BiGaO3 (R-3c, rhombohedral) by GGA-PBE => lowest optical-branch frequency at the BZ center (negative for an imaginary mode) -144.7 cm-1
2H-WSe2 (P63/mmc) by rev-vdW-DF2 => lowest optical-branch frequency at the BZ center (negative for an imaginary mode) 22.33 cm-1
SrCd2As2 (P-3m1) by GGA-PBEsol => lowest optical-branch frequency at the BZ center (negative for an imaginary mode) 61.85 cm-1
In3PAs2 (P3m1, trigonal), -1% strain applied along the [0001] axis by GFN1-xTB (tight binding) => lowest optical-branch frequency at the BZ center (negative for an imaginary mode) 17.59 cm-1